Simulation summary

Calculations on PbSn₃Ag₄Ba₂ in P4̄m2 with DFT-r2SCAN yield an E_f of -0.40 eV per atom.